At the r2SCAN+rVV10 level, single Sn atom on freestanding 1H-MoS2 monolayer with one S vacancy in the top S layer (adsorbed state for incidence from below) shows a Bader charge of Sn of 1.08 e, a Hirshfeld moment of Sn of 0.00 μB, a net spin moment of 2 μB, a shortest Sn-S distance of 2.57 Å and a shortest Sn-Mo distance of 3.20 Å.